| Formula | Space group | Case | Theory | Remark | Result |
|---|---|---|---|---|---|
| gallium phosphide | - | vanadium-on-gallium substitution, with the pure elements as reservoirs | r2SCAN with HSE06 band edges | not checked against measurements | midgap formation energy 0.63 eV; most stable charge state with the Fermi level at midgap 0.00 e |
| hexagonal cobalt | #194 | interstitial O at the prismatic ⟨a⟩ edge dislocation, Burgers vector 1/3⟨11-20⟩, line along [0001], glide plane (1-100), one defect per 8.2 Å of line | RPBE | the same calculation in r2SCAN missed its lab check in other metals | segregation energy to the dislocation, sign chosen so that positive means attraction 1.07 eV |
| H3O⁺-assisted hydrolysis of Ga(OH)2(H2O)–AsH2 (a cluster mimicking GaAs) at the Ga–As bond in water | - | 3 further explicit waters, etchant at 1 mol/L, hydrolysis | ωB97M-V/SMD//B3LYP-D4 | this method missed its lab check; the metal has fewer neighbors than in many solids, so may react far more easily than its film; the metal may hold too few waters; ωB97M-V's barriers on metals are below measured ones | Gibbs free energy of activation ΔG‡ at 25 °C for the greatest climb from the reactants or any previously reached minimum 73.2 kJ/mol; log10 of the Eyring rate constant per bond (s⁻¹) at 25 °C and 1 M etchant 0.0 |
| isolated system of one neutral boron atom and one neutral phosphorus atom | - | lowest electronic state found | scalar-relativistic r2SCAN | - | energy gap between the two lowest electronic configurations found at 0.07 Å 0.21 eV; energy gap between the two lowest electronic configurations found at 0.1 Å 0.65 eV; energy gap between the two lowest electronic configurations found at 0.15 Å 0.60 eV; energy gap between the two lowest electronic configurations found at 1.3 Å 0.85 eV; energy gap between the two lowest electronic configurations found at 1.4 Å 0.27 eV; energy gap between the two lowest electronic configurations found at 1.5 Å 0.19 eV |
| amorphous Si3N4 with 4.3 NH2 and 4.3 NH per nm² | - | bis(ethylcyclopentadienyl)ruthenium adsorbed on a full inhibitor layer of butanoic acid (bound by nPrCOOH + NH2* → C4H7O2* + NH3; 4.3 per nm²), 1.16 nm² cell | transition-state theory on optB88-vdW//r2SCAN+rVV10 | not checked against measurements; one patch of a glass that a learned potential made; the slab has a lower form; with estimated vibrations | Arrhenius activation energy E_a,des for desorption of the intact molecule, T = 250 °C 0.96 eV; log10 of the rate coefficient for molecular desorption in s⁻¹ at 150 °C 6.8; log10 of the rate coefficient for molecular desorption in s⁻¹ at 250 °C 9.0; log10 of the rate coefficient for molecular desorption in s⁻¹ at 350 °C 10.5 |
| Cu2O | Pn-3m | Cr on Cu's site, with the pure elements as reservoirs | HSE06 | a hybrid suits this metal reservoir poorly; not checked against measurements | midgap formation energy -0.59 eV; most stable charge state with the Fermi level at midgap 0.00 e; defect formation energy at the valence band maximum (q = +1) -1.39 eV; defect formation energy at the valence band maximum (q = 0) -0.59 eV |
| BO* on the Ni-terminated δ-Ni2Si(100) surface (axes b < a < c) | - | - | rev-vdW-DF2 | this method missed its lab check | formation energy relative to BH3(g), H2O(g) and H2(g) -2.12 eV |
| a-InGaZnO (In:Ga:Zn = 1:2:1) | - | O atom (bonded to 1 In, 1 Ga and 1 Zn at 1.87 to 2.03 Å), defect-free, quenched sample 3 | r2SCAN | such values missed their lab check; a learned potential made the glass | ¹⁷O NMR quadrupolar coupling parameter C_Q 4.64 MHz; η (EFG) 0.77 |
| hexagonal ruthenium | #194 | free-standing 1.07 nm thick (0001) film, 5 atomic layers, 300 K, current along [1-100] | PBEsol on rescaled r2SCAN geometries | not checked against measurements | ballistic conductance per unit width 24.4 G₀/nm; Sharvin conductance per unit area 1.78 ×10¹⁵ S/m²; ballistic conductance per unit area relative to bulk 1.26; conductivity relative to bulk at the same constant relaxation time 1.03 |
| the reaction SiHCH3* → SiCH3* + H* on Si-terminated IrSi(011) (axes b < a < c) | - | - | RPBE//rev-vdW-DF2 | the saddle has no imaginary mode on a rigid slab | activation energy from the adsorbed reactant 0.38 eV |
| Nb(CH3O)_ads + H_ads -> Nb_ads + CH3OH_ads on NbSi2(10-12) (Si-terminated) | - | - | rev-vdW-DF2 | this method puts whole depositions too far uphill; the surface itself rearranges | ΔE_rxn (species adsorbed separately) 1.84 eV |
| HCl adsorbed on α-cristobalite SiO2(101) with 4.9 NH2 per nm² | - | coverage 0.61 per nm², reacted: split into Cl (unbound) and H (on N), 1 Cl-H bond opened | HSE06-D3//r2SCAN+rVV10 | not checked against measurements; the surface is metastable, as it has a lower form; other products may be lower | reactive adsorption energy from the gas (negative if exothermic) -0.79 eV |
| bixbyite indium oxide | - | fluorine-on-oxygen substitution next to a nitrogen-on-oxygen substitution, in its lowest form at each charge | r2SCAN | not checked against measurements | relaxation volume ΔV_rel of the +1 charge state, Fermi energy at the valence band edge 4.6 Å³; trace of the relaxation volume tensor for q = +1, E_F at the CBM 10.0 Å³ |
| gaseous GeFI3 | - | name: fluorotriiodogermane | ωB97X-D3(BJ) | - | distance between the germanium and fluorine atoms 1.729 Å; Ge–I distance (center to ligand) 2.455 Å; θ(F–Ge–I) 107 deg; angle subtended at Ge by two I atoms 112 deg |
| aqueous conversion of [CeF3(OH)]⁻ (tetrahedral, doublet) to [CeF3(OH)(H2O)2]⁻ (octahedral, doublet) | - | balanced by liquid water | LC-ωPBE-D3(BJ)/SMD//B3LYP-D4 with no outer waters | not checked against measurements | standard Gibbs energy change (ΔG°, 25 °C) 14.6 kJ/mol |
| native oxide of tungsten, modeled as amorphous WO3 with 4.1 OH per nm² | - | reaction O-[C5H13O2Si]* + Hf(NMe2)4 → O-Hf(NMe2)3* + [C5H13O2Si]NMe2 (Hf(NMe2)4 = tetrakis(dimethylamido)hafnium) at a full inhibitor layer of trimethoxy(propyl)silane (bound by Si(nPr)(OMe)3 + H* → SiC5H13O2* + CH4O; 2.0 per nm²), less one molecule per cell,, 1.46 nm² cell, gas at 10 Pa | transition-state theory on optB88-vdW//r2SCAN+rVV10 | not checked against measurements; from a constrained structure, not a true saddle; one patch of a glass that a learned potential made; with estimated vibrations | log10 of the surface reaction rate constant relative to the adsorbed state, k in s⁻¹, T = 250 °C -7.1 |
| SiO2 on Si3N4 | - | Si atom (bonded to 3 N at 1.83 to 1.91 Å; 0.0 Å from the defect's centre; 6.9 Å into the amorphous Si3N4 from the interface) at a Si dangling bond (backed by three N) (charge -1; 6.9 Å into the amorphous Si3N4 from the interface) in a stack | HSE06 ΔSCF | atoms' shifts narrowly missed their lab check; one small model of the interface; the frozen core made Si's shifts 12% too large in test molecules | Si 2p XPS peak shift toward higher binding energy from the average position inside the amorphous Si3N4 before the defect is introduced -2.49 eV |
| reaction Ti(CH3CH(CH3)O)* → Ti* + CH3CH(CH3)O* on Si-terminated C54-TiSi2(111) | - | - | harmonic transition-state theory on rev-vdW-DF2 | this method missed its lab check on barriers; no saddle was found on the path | lg(k_fwd/s⁻¹) at 200 °C -0.2; lg(k_fwd/s⁻¹) at 300 °C 2.1; lg(k_fwd/s⁻¹) at 400 °C 3.8; log10 of the site-normalized backward rate constant in s⁻¹ at unit coverages, 300 °C 10.8 |
| aluminum nitride | - | silicon-on-nitrogen substitution, charge +2, spin 3/2, about C3v symmetry, nucleus: Al with 4 N at 1.86 to 1.90 Å, 4.9 Å from the atom with the most spin, mean of 6 alike | r2SCAN on HSE06 geometries | - | quadrupole coupling constant C_Q(²⁷Al) -3.54 MHz; atomic spin population (Voronoi partitioning) 0.007 electrons |
| amorphous InGaZnO4 | - | O atom (neighbours Ga at 1.85 Å (which has 4 O), Zn at 2.10 Å (4 O), Zn at 2.14 Å (5 O), In at 2.22 Å (4 O); 2.32 Å from the defect) at an O vacancy (charge 0; the missing O was bonded to 2 In, 1 Ga and 1 Zn; nearest metals In at 2.0 Å, In at 2.1 Å, Ga at 2.4 Å, Zn at 2.4 Å and In at 3.2 Å) | LAK with a full core hole on r2SCAN geometries | such values missed their lab check; a learned potential made the glass | O K-edge absorption onset shift relative to the same atom without the defect -0.22 eV; centre-of-gravity shift of the O K-edge absorption spectrum with respect to the same atom in the defect-free cell -0.48 eV |
| copper | - | copper-vacancy-assisted migration of copper-site zirconium, path: the lowest for long-range travel | PBEsol | this method missed its lab check | activation energy for migration under hydrostatic strain, volume change -1.5% 0.903 eV; activation energy for migration under hydrostatic strain, volume change +1.5% 0.827 eV; lowest migration barrier over all orientations under -2% biaxial strain in the (111) plane 0.963 eV; lowest migration barrier over all orientations under +2% biaxial strain in the (111) plane 0.846 eV; minimum hopping barrier among orientations at ε = -1% under uniaxial stress σ ∥ [100] 0.831 eV; minimum hopping barrier among orientations at ε = +1% under uniaxial stress σ ∥ [100] 0.835 eV |
| Be-doped monoclinic HfO2 (P21/c) with Be on 9.38% of cation sites and charge-compensating vacancies on 4.69% of O sites | - | stress-free, one quasi-random Hf29Be3O61 cell | HSE06 | not checked against measurements | average high-frequency dielectric constant ε_∞ 4.04 |
| Lu/Ta co-doped tetragonal ZrO2 (P42/nmc) with 6.25% Lu and 6.25% Ta on the cation sites | - | stress-free, one quasi-random Zr28Lu2Ta2O64 cell | LDA | not checked against measurements | shortest pseudocubic lattice parameter 5.030 Å; pseudocubic lattice parameter b_pc, with a_pc ≤ b_pc ≤ c_pc 5.047 Å; longest pseudocubic lattice constant 5.104 Å |
| Σ33 (554)[1-10] symmetric tilt grain boundary in bcc Mo | - | - | r2SCAN + Landauer transport | this method missed its lab check; may not be converged | AR 0.828 fΩ m²; R̄ 50.0 %; Landauer conductance divided by cross-sectional area 0.6038 ×10¹⁵ S/m² |